We ran RPBE on anti-NiAs-type RhB (10-12) (slab: large) and found that its RPBE adsorption energy of CO is -1.156 eV.
We ran RPBE on CuSbTe (100) (C2/m) and found that its RPBE adsorption energy of CO is -0.22 eV, its RPBE adsorption energy of COOH is 0.39 eV and its DFT-RPBE adsorption energy of CO relative to that of COOH is -0.61 eV.
We ran RPBE on Pd10Sr2H (110) (Cmm2) (slab: large) and found that its RPBE adsorption energy of CO is -1.67 eV, its RPBE adsorption energy of HCOO is -2.24 eV and its DFT-RPBE adsorption energy of CO relative to that of HCOO is 0.57 eV.
We ran RPBE on MoW8 (I4/mmm) and found that its RPBE adsorption energy of CO is -1.612 eV.
When Sn2Ni2Nd (P4/nmm) is calculated with RPBE (remark: −1.66 eV and −1.52 eV on other faces), the RPBE adsorption energy of CO is -1.85 eV.
We ran RPBE on ReTaHf (001) (P4/nmm) and found that its RPBE adsorption energy of CO is -3.19 eV.
When Sn4Ga2Mn6Tm (0001) (P6/mmm) is calculated with RPBE, the RPBE adsorption energy of CO is -0.99 eV, the RPBE adsorption energy of COOH is -0.10 eV and the DFT-RPBE adsorption energy of CO relative to that of COOH is -0.89 eV.
When Ta4W2Mo3 (P-3m1) is calculated with RPBE, the RPBE adsorption energy of CO is -1.796 eV.
We ran RPBE on GaZnTi2 (111) (P4/mmm) and found that its RPBE adsorption energy of CO is -1.63 eV.
When Pd3PrCa2 (Cmmm) is calculated with RPBE (remark: relaxed again to a volume 9% larger than its try's), the RPBE adsorption energy of CO is -0.77 eV.
We ran RPBE on Zr5N4 (0001) (P-3m1) (slab: large) and found that its RPBE adsorption energy of CO is -2.815 eV.
We ran RPBE on Pd3K3P2 (0001) (R-3m) (remark: relaxed again to a volume 10% larger than its try's) and found that its RPBE adsorption energy of CO is -0.798 eV.
We ran RPBE on SnPd6Sb (201) (P4/mmm) and found that its RPBE adsorption energy of CO is -1.14 eV.
We ran RPBE on MoYC2 (101) (Pnma) and found that its RPBE adsorption energy of CO is -1.13 eV.
We ran RPBE on the (010) surface of Ni2Ge (Pnma) (slab: large) and found that its RPBE adsorption energy of CO is -1.39 eV.
We ran RPBE on Hf3Ge (P4_2/n) (remark: −2.94 eV on another face) and found that its RPBE adsorption energy of CO is -1.953 eV.
We ran RPBE on BiSnIn2 (P4mm) (remark: relaxed again to a volume 9% larger than its try's) and found that its RPBE adsorption energy of CO is -0.01 eV.
We ran RPBE on Zn13Co (C2/m) (remark: −1.10 eV and −1.63 eV on other faces) and found that its RPBE adsorption energy of CO is -0.10 eV.
When HgSn3SbAs (P21/m) is calculated with RPBE (remark: relaxed again to a volume 10% larger than its try's), the RPBE adsorption energy of CO is 0.00 eV.
We ran RPBE on NiGeSb (100) (P2_1/c) and found that its RPBE adsorption energy of CO is -0.81 eV, its RPBE adsorption energy of COOH is 0.02 eV and its DFT-RPBE adsorption energy of CO relative to that of COOH is -0.83 eV.
When InTi2N (10-10) (P6_3/mmc) is calculated with RPBE, the RPBE adsorption energy of CO is -1.10 eV.
We ran RPBE on SnIn6Pt2Ce (001) (I4/mmm) and found that its RPBE adsorption energy of CO is -0.88 eV, its RPBE adsorption energy of COOH is -0.94 eV and its DFT-RPBE adsorption energy of CO relative to that of COOH is 0.07 eV.
When SnIn6Pt2Pr (001) (I4/mmm) is calculated with RPBE, the RPBE adsorption energy of CO is -0.57 eV, the RPBE adsorption energy of COOH is -0.74 eV and the DFT-RPBE adsorption energy of CO relative to that of COOH is 0.17 eV.
When GaNiTi (11-21) (P-62m) is calculated with RPBE, the RPBE adsorption energy of CO is -1.70 eV.
We ran RPBE on NbTi3C4 (Cmmm) (remark: −1.09 eV on another face) and found that its RPBE adsorption energy of CO is -0.686 eV.
When CdCu2GeTeSe3 (010) (Cm) is calculated with RPBE (remark: relaxed again to a volume 9% larger than its try's), the RPBE adsorption energy of CO is -0.63 eV.
When CuZr2Sb3 (001) (P-4m2) is calculated with RPBE, the RPBE adsorption energy of CO is -0.68 eV.
We ran RPBE on YB2C2 (001) (P4/mbm) and found that its RPBE adsorption energy of CO is -2.00 eV.
We ran RPBE on Sb16Te3 (0001) (R-3m) and found that its RPBE adsorption energy of CO is -0.01 eV.
We ran RPBE on Ir2Ti2La (001) (I4/mmm) and found that its RPBE adsorption energy of CO is -1.53 eV.
When V9NiO15 (01-2) (P-1) (slab: large) is calculated with RPBE, the RPBE adsorption energy of CO is -1.50 eV.
We ran RPBE on In3SbTe2 (010) (Immm) (remark: relaxed again to a volume 9% larger than its try's) and found that its RPBE adsorption energy of CO is -0.02 eV.